Simulation summary

HSE06 on r2SCAN geometries predicts that a Zn atom (neighbours O at 1.92, 1.93, 2.06 and 2.18 Å; nearest metal Zn at 2.86 Å; 2.28 Å from the defect) at an O vacancy (charge +2; the missing O was bonded to 1 In, 1 Ga and 2 Zn; nearest metals Zn at 2.1 Å, In at 2.2 Å, Zn at 2.3 Å, Ga at 2.6 Å and Ga at 3.6 Å) in amorphous InGaZnO4 generated with a cooling rate of 3 K/ps (remark: such values missed their lab check; a learned potential made the glass; includes a lasting rearrangement of the glass; the sign means little, as η is near 1) has a ⁶⁷Zn quadrupolar coupling constant C_Q of -20.3 MHz and a quadrupole asymmetry parameter η of 0.87.